[LAK] FeRhGe (P6̄2m), [112̄0], [11̄00] shear strain component = +2.25%: electronic density of states near the Fermi level (within about 0.2 eV) = 0.488 states/eV per atom, spin polarization P close to the Fermi level = -64.49 %, maximum local spin moment = 3.143 Bohr magnetons
[PBEsol] Sr₃O₂Se (P3̄m1): formation energy per atom = -2.41 eV per atom